Calculated properties

Crystal & Symmetry & Theory & Remark & Configurational energy (P21 ordering taken as zero) [meV per atom] \\
\hline
monoclinic ordered Cd$_{0.75}$Zn$_{0.25}$Se & Pm, monoclinic & PBE+D3 & doubtful: it includes the strain energy of another functional's geometry & 7.622 \\